First-principles data

[r2SCAN meta-GGA] AlSr3O4F(112) surface [I4/mcm], terminated by half a layer of Sr4O2, with 2 O beneath, from the bulk band edges: conduction band minimum below the vacuum level = -2.10 eV